Calculated properties

Crystal	System	Functional	Remark	Result
aminated monoclinic HfO2(001), with 3.8 bridging NH2 and 3.8 bridging OH per nm²	Cl atom (bonded to B; accepting an H bond from N; one of 2 alike) of intact adsorbed BCl3, coverage 0.95 per nm²	PBEsol ΔSCF on r2SCAN+rVV10 geometries	not checked against measurements; the surface is metastable, as it has a lower form	Cl 2p3/2 XPS chemical shift referenced to the Cl atom bonded to B in the free BCl3 molecule -3.34 eV
ZrO2(-111) (monoclinic, hydroxylated, bridging OH at 4.5 nm⁻²)	Cl atom (in Cl2Hf; bonded to Hf) of the adsorbed product of the step O-H* + O-HfCl3* → (O)2HfCl2* + HCl (earlier: HfCl4 binds at O-H and loses Cl as HCl), adsorbed at a surface density of 0.75 × 10¹⁴ per cm²	HSE06 ΔSCF on r2SCAN+rVV10 geometries	not checked against measurements; the product may have lower forms	Cl 2p3/2 XPS chemical shift referenced to the Cl atom bonded to Hf in the free HfCl4 molecule -3.41 eV
bare amorphous Al2O3 substrate	Cl atom (bonded to Zr; 3.9 Å above the adsorbate-free surface's top heavy atom) of intact adsorbed ZrCl4, adsorbed at a surface density of 0.90 × 10¹⁴ per cm²	PBEsol ΔSCF on r2SCAN+rVV10 geometries	not checked against measurements; one small patch, and a learned potential made the glass; at best metastable, as a reacted form is lower	Cl 2p3/2 XPS chemical shift referenced to the Cl atom bonded to Zr in the free ZrCl4 molecule -1.86 eV
bare C54-TiSi2(001)	Cl atom (in CH3AlCl2; bonded to Al, and to Ti of the surface; one of 2 alike) of reacted AlMeCl2 (inserted into a surface bond), coverage 0.64 per nm²	RPBE ΔSCF on r2SCAN+rVV10 geometries	not checked against measurements; the thin slab distorts; the surface is metastable, as it has a lower form; other products may be lower	core-level Cl 2p3/2 binding-energy shift (relative to Cl bonded to Al in gaseous AlMeCl2, after adding the adsorbate-free surface's work function) -2.99 eV